Calculated properties

Task: estimate the r²SCAN+rVV10 result for a (001) slab of ThOS (#129).
Answer: ionization potential (same functional as the slab calculation) 6.56 eV and EA (slab functional) 5.10 eV

Task: estimate the r²SCAN+rVV10 result for a (11-20) slab of LiNbO3-type MgSnO3 (against: InP).
Answer: ionization potential (same functional as the slab calculation) 8.33 eV and EA (slab functional) 5.12 eV